Q: What does BEEF-vdW give for Ti6N in P-31m?
A: The density of electronic states g(E) within roughly 0.4 eV on either side of the Fermi level is 0.992 states/eV per atom.

Task: estimate the MS-B86bl result for γ-Ti$_{3}$O$_{5}$ (remark: doubtful: the average over energy may be far from the value at the Fermi level itself, and can even change the other way).
Answer: density of electronic states g(E) within roughly 0.4 eV on either side of the Fermi level 0.628 states/eV per atom

Q: What does EV93 give for a neutral La vacancy in La2Ag4ZnGa3 in P-4m2 (30-atom cell)?
A: The density of electronic states g(E) within roughly 0.4 eV on either side of the Fermi level is 0.627 states/eV per atom.

Task: estimate the DFT-PBEsol result for a tin-for-tungsten substitution (SnW) in WAs$_{2}$ in C2/m, monoclinic (25% Sn substitution).
Answer: density of electronic states g(E) within roughly 0.4 eV on either side of the Fermi level 0.406 states/eV per atom